{"formula": "InGaZnO4 (amorphous, low density, 5.53 g/cm³)", "case": "O atom (bonded to 3 In and 1 Ga; 3.37 Å from the defect) at an O vacancy (charge 0; the missing O was bonded to 3 In and 1 Ga; nearest metals In at 1.5 Å, Ga at 1.8 Å, In at 2.6 Å, In at 2.7 Å and Ga at 3.2 Å)", "xc": "DFT-r2SCAN", "remark": "such values missed their lab check; a learned potential made the glass; includes a lasting rearrangement of the glass", "¹⁷O quadrupolar coupling constant C_Q [MHz]": -2.23, "quadrupolar asymmetry parameter η_Q": 0.36}